With evGW@r2SCAN, we obtain for CrFBr2 [Immm] a calculated band gap of 4.4 eV.

With PBEsol, we obtain for Ir2Co3 [I4/mmm] a density of states within about 0.2 eV of the Fermi level of 1.163 states/eV per atom, a spin polarisation near the Fermi level of -33.72 % and a largest spin moment on one atom of 1.686 μB.

With OFR2, we obtain for Nb3Ru [Cmcm] (+3% biaxial strain in the (001) plane) a density of states within about 0.2 eV of the Fermi level of 0.616 states/eV per atom.

With HSE06, we obtain for Rb2PbTe2 [Ibam] a calculated smallest direct gap of 1.998 eV and a hole mass (harmonic mean over directions) of 1.485 m_e.

With PBEsol, we obtain for TaWCo3 [Cc] a lattice constant a of 5.233 Å, a lattice constant b of 8.206 Å, a lattice constant c of 6.418 Å, a density of 14.28 g/cm³, a mean distance to the nearest neighbour of 2.371 Å and a β of the conventional cell of 113.9 °.

Calculations on half-Heusler YNiBi [F-43m] with WC yield a lowest optical phonon at the zone centre (negative if imaginary) of 151.9 cm⁻¹.

Calculations on Mo2NiAs [P21/m] with r²SCAN yield a density of 9.592 g/cm³, a mean distance to the nearest neighbour of 2.470 Å, a lattice constant a of 5.189 Å, a lattice constant b of 3.894 Å, a lattice constant c of 5.750 Å and a β of the conventional cell of 104.1 °.

Calculations on Ba5CuZn4 [P4/mmm] with PBEsol yield an energy of formation of -0.1 eV per atom.